Computed values

We ran MS2 on N substituting for O (next to 1 Ge and 2 Si) in GeSiO4 [Pmn21] (6.25% N) and found that its net μ$_{spin}$ per cell is 1 μB and its maximum site-projected spin moment is 0.311 μB. We ran DFT (r2SCAN) on N substituting for C (site 2 of 2) in 4H-SiC [P63mc] (under -1% of biaxial strain in the (0001) plane, 1 in 16) (remark: doubtful) and found that its net μ$_{spin}$ per cell is 0.187 μB and its maximum site-projected spin moment is 0.013 μB. When neutral V$_\text{Hf}$ in Hf$_{2}$ZrTiO$_{8}$ [I-42m] (24-atom cell) is calculated with PBEsol+U, the net μ$_{spin}$ per cell is 2 μB and the maximum site-projected spin moment is 0.597 μB. When Se$_\text{Cl}$ in cesium silver indium chloride double perovskite [Fm-3m] (8.33% Se) is calculated with DFT (PBE), the net μ$_{spin}$ per cell is 1 μB and the maximum site-projected spin moment is 0.331 μB.